We ran PBEsol on CaInAlSe4 (calcium indium aluminum selenide) (space group I-4) (remark: doubtful: it relaxed to a cell whose proportions differ from the given one's by over 8%) and found that its hole mass (harmonic mean over directions) is 1.101 m_e.
When Rb2AgTlF6 (rubidium silver thallium fluoride) (space group C2/m) (+1% uniaxial strain along [100]) is calculated with r2SCAN (remark: doubtful), the hole mass (harmonic mean over directions) is 1.895 m_e.
When C3H20N4Se10 (space group Fmm2) (on the lattice of C3H20N4S10) is calculated with r2SCAN+D3(BJ) (remark: doubtful), the hole mass (harmonic mean over directions) is 2.091 m_e.
We ran r2SCAN on LiMgFeO3 (lithium magnesium iron oxide) (space group Imm2) (+1.5% uniaxial strain along [001], other dimensions held) (remark: doubtful) and found that its hole mass (harmonic mean over directions) is 1.503 m_e.
When BGa4P5 (space group R3m) (at 6 GPa) is calculated with PBEsol, the hole mass (harmonic mean over directions) is 0.237 m_e.
When Mg2Hf2SnO8 (magnesium hafnium tin oxide) (space group C2/m) is calculated with HSE06 (remark: doubtful), the hole mass (harmonic mean over directions) is 2.288 m_e.
When ClCs2I3Sr (space group Immm) is calculated with r2SCAN (remark: doubtful), the hole mass (harmonic mean over directions) is 1.882 m_e.
We ran GLLB-SC on wurtzite AlP (-2.25% biaxial strain in the (0001) plane) and found that its hole mass (harmonic mean over directions) is 0.487 m_e.
We ran WC on Cs2LiInCl6 (cesium lithium indium chloride) (space group Fm-3m) (on the lattice of Cs2LiFeCl6) (remark: doubtful) and found that its hole mass (harmonic mean over directions) is 1.281 m_e.
We ran rVV10 on C2H6Hg2O6S2 (space group C2/c) (at 6 GPa) and found that its hole mass (harmonic mean over directions) is 1.463 m_e.
We ran r2SCAN+D3(BJ) on C2H6Hg (space group P21/c) (+3.38% shear strain between [001] and [010]) (remark: doubtful) and found that its hole mass (harmonic mean over directions) is 1.246 m_e.
When B3Ba2N6NaSr2 (space group Fmmm) is calculated with PBEsol, the hole mass (harmonic mean over directions) is 0.768 m_e, the shear modulus (Hill average) is 37.65 GPa, the Young's modulus (Hill average) is 96.54 GPa, the Poisson's ratio (Hill average) is 0.282 and the longitudinal speed of sound in a polycrystal is 5.320 km/s.
We ran r2SCAN on La3CuZrS7 (lanthanum copper zirconium sulfide) (space group P6_3) (+2.4% biaxial strain in the (10-10) plane) and found that its hole mass (harmonic mean over directions) is 1.814 m_e, its energy relative to the unstrained cell is 5.504 meV/atom and its mean in-plane stress, positive in tension is 1.456 GPa.
We ran PBEsol on AuScSe2 (space group P3m1) (on the lattice of AgScSe2) and found that its hole mass (harmonic mean over directions) is 0.261 m_e.
We ran PBEsol on RbKCuAs (rubidium potassium copper arsenide) (space group P2_1/m) (remark: doubtful) and found that its hole mass (harmonic mean over directions) is 2.130 m_e.
When Pb2LaTaO6 (space group R-3) is calculated with mBJ (remark: doubtful), the hole mass (harmonic mean over directions) is 1.024 m_e.